First-principles data

With GGA-PBEsol, we obtain for Ca2Mg2HfScGe4 (space group Amm2, orthorhombic) (under biaxial strain of -0.8% in the (001) plane) a unit-cell edge length a of 4.063 angstrom, a b of 10.17 angstrom, a unit-cell parameter c of 9.830 angstrom, a calculated density of 5.256 g/cc, an avg. NN distance rNN of 2.705 angstrom and a shortest center-to-vertex distance in the Ge coordination polyhedron of 2.437 angstrom.
Calculations on Mg2CdZnO4 (space group C2/m) with GGA-PBEsol yield a unit-cell edge length a of 10.72 angstrom, a b of 6.205 angstrom, a unit-cell parameter c of 7.574 angstrom, a calculated density of 5.742 g/cc, an avg. NN distance rNN of 2.149 angstrom and an interaxial angle β in the conventional cell of 90.16 °.
With GGA-PBE, we obtain for GaAl5As6 (space group Pmm2, orthorhombic) a unit-cell edge length a of 4.057 angstrom, a b of 12.18 angstrom, a unit-cell parameter c of 5.728 angstrom, a calculated density of 3.838 g/cc, an avg. NN distance rNN of 2.482 angstrom and a shortest center-to-vertex distance in the As coordination polyhedron of 2.480 angstrom.
With GGA-PBEsol, we obtain for ordered LiBa0.5Sr0.5H3 (space group P4/mmm, tetragonal) a unit-cell edge length a of 3.856 angstrom, a unit-cell parameter c of 7.731 angstrom, a calculated density of 3.537 g/cc and an avg. NN distance rNN of 2.067 angstrom.
With GGA-PBEsol, we obtain for α-BiFeO3 (under biaxial strain of +1.5% in the (0001) plane) a unit-cell edge length a of 5.628 angstrom, a unit-cell parameter c of 13.47 angstrom, a calculated density of 8.439 g/cc, an avg. NN distance rNN of 2.019 angstrom, a shortest center-to-vertex distance in the Bi coordination polyhedron of 2.302 angstrom and a distance from Bi to its farthest first-shell neighbor of 2.470 angstrom. Experiment gives unstrained BiFeO3 (rhombohedral R3c) a density of 8.33 g/cm³ (powder, X-ray density, XRD Rietveld). Experiment gives unstrained BiFeO3 (rhombohedral, R3c) a = 5.578, c = 13.862 Å (powder, XRD Rietveld).
With GGA-PBEsol, we obtain for Nb5Ti3N8 (space group P2/m) (-3% uniaxial strain along [010]) a unit-cell edge length a of 5.339 angstrom, a b of 2.955 angstrom, a unit-cell parameter c of 10.28 angstrom, a calculated density of 7.514 g/cc, an avg. NN distance rNN of 2.124 angstrom and a shortest center-to-vertex distance in the Nb coordination polyhedron of 2.168 angstrom.
Calculations on RbK2VO4 (space group P-1) with PBE+U yield a unit-cell edge length a of 6.308 angstrom, a b of 6.317 angstrom and a unit-cell parameter c of 8.043 angstrom.
Calculations on ordered TiNiGe0.5Si1.5 (space group Pm, monoclinic) (+2% uniaxial strain parallel to [100]) with GGA-PBE yield a unit-cell edge length a of 6.029 angstrom, a b of 2.879 angstrom, a unit-cell parameter c of 6.538 angstrom, a calculated density of 5.413 g/cc, an avg. NN distance rNN of 2.430 angstrom and a shortest center-to-vertex distance in the Ni coordination polyhedron of 2.311 angstrom.
Calculations on MnFeCo3Ni3 (space group R-3m, rhombohedral) with GGA-PBEsol yield a unit-cell edge length a of 4.921 angstrom, a unit-cell parameter c of 12.17 angstrom, a calculated density of 9.049 g/cc and an avg. NN distance rNN of 2.460 angstrom.
With r²SCAN, we obtain for CuZn2GaSe4 (space group R3m, rhombohedral) (under biaxial strain of +1% in the (0001) plane) a unit-cell edge length a of 4.055 angstrom, a unit-cell parameter c of 38.77 angstrom, a calculated density of 5.232 g/cc, an avg. NN distance rNN of 2.414 angstrom, a shortest center-to-vertex distance in the Se coordination polyhedron of 2.372 angstrom and a distance from Se to its farthest first-shell neighbor of 2.642 angstrom.
Calculations on ordered Si0.5Sn0.5 (space group P6_3mc, hexagonal) (under biaxial strain of +1% in the (0001) plane) with GGA-PBE yield a unit-cell edge length a of 4.319 angstrom, a unit-cell parameter c of 7.012 angstrom, a calculated density of 4.304 g/cc, an avg. NN distance rNN of 2.639 angstrom, a shortest center-to-vertex distance in the Si coordination polyhedron of 2.639 angstrom and a distance from Si to its farthest first-shell neighbor of 2.640 angstrom.
With r²SCAN, we obtain for RuNiGe2 (space group Pmn2_1, orthorhombic) (under biaxial strain of -3% in the (010) plane) a unit-cell edge length a of 3.070 angstrom, a b of 5.770 angstrom, a unit-cell parameter c of 6.181 angstrom, a calculated density of 9.251 g/cc, an avg. NN distance rNN of 2.386 angstrom and a shortest center-to-vertex distance in the Ni coordination polyhedron of 2.390 angstrom.
Calculations on LiNbS3 (space group R-3c, rhombohedral) (under 16 GPa) with GGA-PBEsol yield a unit-cell edge length a of 6.210 angstrom, a unit-cell parameter c of 14.72 angstrom, a calculated density of 3.973 g/cc, an avg. NN distance rNN of 2.261 angstrom and a shortest Nb–X distance (X any atom) of 2.337 angstrom.
With rev-vdW-DF2, we obtain for WMoTe4 (space group P-6m2) (-0.75% biaxial strain in the (0001) plane) a unit-cell edge length a of 3.508 angstrom, a unit-cell parameter c of 14.14 angstrom, a calculated density of 8.704 g/cc, an avg. NN distance rNN of 2.730 angstrom, a shortest center-to-vertex distance in the Te coordination polyhedron of 2.727 angstrom and a distance from Te to its farthest first-shell neighbor of 2.732 angstrom.
With GGA-PBE, we obtain for TiV (space group P-6m2) a unit-cell edge length a of 2.785 angstrom, a unit-cell parameter c of 4.608 angstrom, a calculated density of 5.302 g/cc, an avg. NN distance rNN of 2.785 angstrom and a shortest V–X distance (X any atom) of 2.785 angstrom.
Calculations on ordered Ga0.75Al0.25P0.75As0.25 (space group R3m, rhombohedral) with GGA-PBEsol yield a unit-cell edge length a of 3.887 angstrom, a unit-cell parameter c of 38.11 angstrom, a calculated density of 4.035 g/cc, an avg. NN distance rNN of 2.367 angstrom, a shortest center-to-vertex distance in the As coordination polyhedron of 2.411 angstrom and a distance from As to its farthest first-shell neighbor of 2.446 angstrom.
Calculations on Pb5C3Ge2 (space group I-4m2, tetragonal) (under 3 GPa) with GGA-PBE yield a unit-cell edge length a of 3.623 angstrom, a unit-cell parameter c of 35.14 angstrom, a calculated density of 8.765 g/cc, an avg. NN distance rNN of 2.467 angstrom and a first-shell ⟨d⟩ at the Pb site of 2.468 angstrom.
Calculations on Hf2Al3C4 (space group P6_3/mmc, hexagonal) with r²SCAN yield a unit-cell edge length a of 3.324 angstrom, a unit-cell parameter c of 22.05 angstrom, a calculated density of 7.647 g/cc, an avg. NN distance rNN of 2.095 angstrom, a shortest center-to-vertex distance in the Al coordination polyhedron of 1.919 angstrom and a distance from Al to its farthest first-shell neighbor of 2.041 angstrom.
Calculations on ferroelectric LiNbO3 (space group R3c) (+1.5% biaxial strain in the (11-20) plane) with GGA-PBEsol yield a unit-cell edge length a of 5.179 angstrom, a unit-cell parameter c of 14.02 angstrom, a calculated density of 4.580 g/cc, an avg. NN distance rNN of 1.915 angstrom, a shortest center-to-vertex distance in the Nb coordination polyhedron of 1.872 angstrom and a distance from Nb to its farthest first-shell neighbor of 2.163 angstrom. In the lab, unstrained LiNbO3 (R3c) shows a = 5.148, c = 13.863 Å (297 K). In the lab, unstrained LiNbO3 (point group 3m, R3c) shows a density of 4.7 g/cm³ (single crystal).
With GGA-PBE, we obtain for Sr2ZrHfO6 (space group P4/mmm) a unit-cell edge length a of 4.156 angstrom, a unit-cell parameter c of 8.315 angstrom, a calculated density of 6.253 g/cc, an avg. NN distance rNN of 2.245 angstrom and a shortest Zr–X distance (X any atom) of 2.078 angstrom.
Calculations on HfZr2Ni3Al3 (space group Amm2, orthorhombic) (under biaxial strain of +2.25% in the (001) plane) with GGA-PBEsol yield a unit-cell edge length a of 3.518 angstrom, a b of 12.07 angstrom, a unit-cell parameter c of 6.711 angstrom, a calculated density of 7.200 g/cc, an avg. NN distance rNN of 2.553 angstrom and a shortest center-to-vertex distance in the Al coordination polyhedron of 2.433 angstrom.
Calculations on Ti3Si3N8 (space group P-6, hexagonal) with GGA-PBE yield a unit-cell edge length a of 8.080 angstrom, a unit-cell parameter c of 3.052 angstrom, a calculated density of 3.271 g/cc and an avg. NN distance rNN of 1.799 angstrom.
With GGA-PBEsol, we obtain for PtNiSi2 (space group Pmn21) a unit-cell edge length a of 3.495 angstrom, a b of 5.339 angstrom, a unit-cell parameter c of 5.755 angstrom, a calculated density of 9.585 g/cc, an avg. NN distance rNN of 2.343 angstrom and a shortest center-to-vertex distance in the Si coordination polyhedron of 2.340 angstrom.
With GGA-PBEsol, we obtain for Li3TaAs2Cl2 (space group Fmm2, orthorhombic) (under 3 GPa) a unit-cell edge length a of 7.026 angstrom, a b of 10.63 angstrom, a unit-cell parameter c of 7.190 angstrom, a calculated density of 5.225 g/cc, an avg. NN distance rNN of 2.485 angstrom and a Ta-site bond length averaged over the 7 nearest neighbours of 2.629 angstrom.